{"compound": "amorphous InGaZnO4 with 6.9 OH groups/nm²", "system": "surface Zn atom (bonded to 4 O; 1.8 Å below the surface's top heavy atom; one of 2 alike)", "method": "r2SCAN on r2SCAN+rVV10 geometries", "remark": "one small patch, and a learned potential made the glass; the surface is metastable, as it has a lower form", "ground-state Bader charge of Zn [e]": 1.29, "Bader charge of Zn with the core hole (hole charge included) [e]": 1.89, "peak-to-peak variation of the initial-state zinc 2p3/2 shift among like atoms [eV]": 0.12}
{"compound": "carbon-depositing step CCN* → CN* + C* on silicon-terminated CoSi2(111)", "method": "harmonic transition-state theory on optB88-vdW//rev-vdW-DF2", "remark": "the same calculation in rev-vdW-DF2 missed its lab check on barriers", "log10 of the rate constant of the forward reaction in s⁻¹ at 200 °C": -0.5, "log10 of the rate constant of the forward reaction in s⁻¹ at 300 °C": 1.8, "log10 of the rate constant of the forward reaction in s⁻¹ at 400 °C": 3.5}